gaseous SnMe(OH), name: hydroxo(methyl)tin
functional: binary-encounter-Bethe (BEB) theory on G0W0 levels//ωB97X-D3(BJ)
remark: not checked against measurements
electron energy at the peak of the ionization cross section: 67 eV

ZnO, S_O–N_O pair, charge -1, C1 symmetry, atom: the defect's N, with 4 Zn as neighbours
functional: r²SCAN
on-site force constant (stiffest axis, with all other atoms held): 20.3 eV/Å²
on-site force constant (middle axis, with all other atoms held): 18.5 eV/Å²
on-site force constant (softest axis, with all other atoms held): 17.9 eV/Å²

InP, Vac_P–Mg_In pair, ground-state configuration in each charge state
functional: r²SCAN
transition level above valence band (+2/0): 0.16 eV
pressure coefficient of the transition level's height above the valence band (+2/0): -109 meV/GPa
pressure coefficient of the transition level's depth below the conduction band (+2/0): 194 meV/GPa

gas-phase formation of Pt(NH2)4F2 and HF from Pt(NH2)3F3 and NH3 by protonolysis
functional: ωB97M-V//ωB97X-D3(BJ)
Eckart tunneling factor at the highest transition state (100 °C): 1
Eckart tunneling factor at the highest transition state (200 °C): 1
Eckart tunneling factor at the highest transition state (300 °C): 1
Eckart tunneling factor at the highest transition state (400 °C): 1

H_i in a-In-Si-Zn-O (In:Si:Zn = 3:1:2), mean across O sites with 4 In in the first coordination shell
functional: r²SCAN
remark: a learned potential made the glass; not checked against measurements
energy relative to the average O site (charge +1): 0.04 eV

AlAs (F-43m) with Te on 1.56% of the As sites (3.4×10²⁰ cm⁻³), periodic array of neutral dopants, at the undoped r2SCAN lattice, no spin-orbit coupling
functional: r²SCAN
remark: not checked against measurements
Fermi level above the conduction band edge: 0.212 eV

hexagonal Pd2Si (space group P-62m, No. 189), substrate-free layer, 0.55 nm thick, parallel to the (0001) plane, [11-20] transport at 300 K, slab of 3 atomic layers, each face cut at a mixed Pd–Si layer 1.75 Å above the next such layer
functional: r²SCAN
remark: not checked against measurements
ratio to the bulk's conductivity (at the same constant relaxation time): 1.48

InGaZnO4 (space group P2/m), Mg on Zn's site next to N on O's site, with its cations ordered, on the O site with 2 Ga + 2 Zn neighbours at a mean 1.99 Å, net spin 2 μB at charge +3 and 1 μB at charge +2, in a metastable form at charge +3
functional: HISS
remark: one charge is never the lowest (negative U); the pair isn't bound at some charges
mass-weighted displacement ΔQ between the charge states (+3/+2): 3.43 amu^½ Å
largest displacement of an atom between the charge states (+3/+2): 0.19 Å

monoclinic HfO2 (space group P2_1/c, No. 14), Ta_Hf–In_Hf pair, charge state +1, total spin 1/2, approximate point group C1
functional: DD-PBE0 on HSE06 geometries
net spin on all the Hf atoms: -0.03 electrons
net spin on all the In atoms: 0.00 electrons
net spin on all the O atoms: 1.03 electrons
net spin on all the Ta atoms: 0.00 electrons

AlN, Mn_Al, spin magnetic moments of 2 and 3 μB in charge states +2 and +1, respectively
functional: DD-r2SCAN
remark: such barriers missed their lab check, and real ones can be far lower
classical capture barrier from the configuration-coordinate curves (hole capture at charge +1): 0.02 eV
Marcus capture barrier (hole capture at charge +1): 0.01 eV

atomic C adsorbed on Ir(111) precovered with 5.8 O per nm², 1.03 nm² cell
functional: RPBE//rev-vdW-DF2
remark: the same calculation in rev-vdW-DF2 missed its lab check on clean surfaces
formation energy (against CH4(g) and H2(g)): 2.28 eV
change in adsorption energy from the clean surface (positive if weaker): 0.54 eV

α-Al2O3 (space group R-3c, No. 167), Zn_Al–Hf_Al pair, charge -1, spin 1/2, about C1 symmetry, nucleus: Al with 6 O at 1.78 to 2.01 Å, 3.63 Å from the atom with the most spin
functional: HSE06
quadrupole coupling eQVzz/h of ²⁷Al: -6.77 MHz
field-gradient asymmetry η: 0.36
net spin on the atom (in its Voronoi cell): 0.006 electrons
net s spin on the atom (in its PAW sphere): 0.003 electrons
net p spin on the atom (in its PAW sphere): 0.002 electrons
net d spin on the atom (in its PAW sphere): 0.001 electrons

interstitial-type O defect near the boundary of non-crystalline Al2O3 on non-crystalline InGa3Zn2O8, a-InGa3Zn2O8, 2.2 Å from interface 1, neighbours 1 Al + 1 In + 1 Zn at q = +2, 2 Al + 1 Ga + 1 Zn at q = -2
functional: HSE06
remark: one site in one model; the glass itself may hold the carrier; includes a wider rearrangement of the stack; the defect moves or rebonds away from this site; not converged with the cell's size; its depth differs with its charge; this method missed its lab check; includes rebonding
mass-weighted displacement ΔQ between the charge states (0/-2): 28.5 amu^½ Å

N located at the Σ5 (001) twist grain boundary of fcc Rh, energetically preferred site, 0.72 nm² of boundary area per solute atom
functional: r²SCAN
Voronoi volume of the N solute: 10.7 Å³

reaction Ta(NH2)Cp(CO)2* → TaCp(NH)(CO)2* + H* on N-terminated ε-TaN(10-11)
functional: rev-vdW-DF2
remark: this method puts whole depositions too far uphill
reaction energy (each species adsorbed separately): -1.16 eV

reactant complex of the gas-phase protolysis Cu(dmap)2 + CH3CH(CH3)OH → Cu(CH3CH(CH3)O)(dmap) + Hdmap, doublet; Hdmap: 1-dimethylamino-2-propanol, dmap: 1-dimethylamino-2-propoxide
functional: ωB97X-D3(BJ)
entropy at 298 K and 1 bar relative to the separated reactants: -179.3 J/(mol K)
total Hirshfeld charge on the first reactant's atoms: 0.11 e
net spin population on the first reactant's atoms: 1.00

Si(100)-(2×1), with one NH2 and one H on each dimer, and every NH2 on the same side of the row, etch step (*Si)2(*SiH)Si(NH2) + HCl(g) → (*Si)2(*SiH)SiCl + NH3(g) (HCl replacing NH2), 1.18 nm² cell
functional: HSE06-D3(BJ)//r2SCAN+rVV10 with a CCSD(T) cluster correction
remark: not checked against measurements; a proton is already shared or passed in the adsorbed state
adsorption energy before reaction (negative if bound): -0.72 eV

cubic AlSb (space group F-43m, No. 216), Al primary knock-on atom (PKA), PKA bonded to 4 Sb, 144-atom supercell, T = 0 K, recoil about 3° off [100] and 53° from the direction to a bonded neighbor, impact parameter 2.0 Å with the Sb atom 4.7 Å ahead, single trajectory at a PKA energy of 14.3 eV
functional: r2SCAN molecular dynamics
potential energy over the perfect crystal's (at 406.83 fs): 7.41 eV
potential energy over the perfect crystal's (at 608.71 fs): 8.35 eV
potential energy over the perfect crystal's (at 912.68 fs): 8.01 eV

lone Ti adatom on bare anatase TiO2(101)
functional: HSE06+D3(BJ)//r2SCAN+rVV10
remark: the same calculation in r2SCAN+rVV10 missed its lab check on metal adatoms; the adatom is metastable, as it's lower once it enters or rearranges the surface; the program warned about an electronic state
adsorption energy from the free atom (negative if bound): -4.651 eV

amorphous indium gallium zinc oxide with an atomic ratio of In:Ga:Zn = 1:1:4, Zn atom (neighbours O at 1.93, 1.94 and 2.05 Å; H at 1.86 Å; nearest metal Zn at 2.91 Å; 1.86 Å from the defect) at an O vacancy holding one H (charge +1; as H on metal; the missing O was bonded to 2 In and 2 Zn; nearest metals In at 1.9 Å, Zn at 2.0 Å, Zn at 2.2 Å, In at 3.0 Å and Ga at 3.0 Å)
functional: r²SCAN
remark: not checked against measurements; a learned potential made the glass; without the cell's charged background, about 0.2 eV higher per unit of positive charge; with the core hole its sign may differ
initial-state Zn 1s binding-energy shift (relative to its element's mean in the defect-free film): 1.00 eV
initial-state Zn 1s binding-energy shift (relative to the same atom without the defect): 1.04 eV

cubic Cu (space group Fm-3m, No. 225), random substitution of copper by manganese, c = 2.9/100 per lattice site, FM starting guess
functional: LDA on PBEsol geometries
remark: from only two cells
mean size of an atom's magnetic moment: 0.10 μB
largest size of an atom's magnetic moment: 3.27 μB

a single Au adatom on diamond(111), with one H on each top C atom
functional: r2SCAN+rVV10
remark: this method missed its lab check on metal adatoms
adsorption energy from the free atom (negative if bound): -0.678 eV

amorphous indium gallium zinc oxide with an atomic ratio of In:Ga:Zn = 2:1:3, O atom (neighbours Ga at 1.82 Å (which has 4 O), Zn at 1.96 Å (4 O), In at 2.12 Å (6 O)), defect-free, melt-quenched sample 7, broadened by 1 eV, energy scale aligned to the experimental peak of ZnO
functional: LAK with a full core hole on r2SCAN geometries
remark: not checked against measurements; a learned potential made the glass
peak cross-section of the O K-edge absorption (1st of 4 peaks): 0.93 Mb
peak cross-section of the O K-edge absorption (2nd of 4 peaks): 0.92 Mb
peak cross-section of the O K-edge absorption (3rd of 4 peaks): 0.51 Mb
peak cross-section of the O K-edge absorption (4th of 4 peaks): 0.42 Mb

SiBr2(CH3)2* → SiBr2CH3* + CH3* on W(110)
functional: r2SCAN+rVV10//rev-vdW-DF2
remark: the same calculation in rev-vdW-DF2 missed its lab check; the path may rise further; only an estimate, as no saddle converged; further bonds break past the saddle
activation barrier from the adsorbed reactant: 0.43 eV
energy of the transition state relative to the gas-phase reactant: -0.62 eV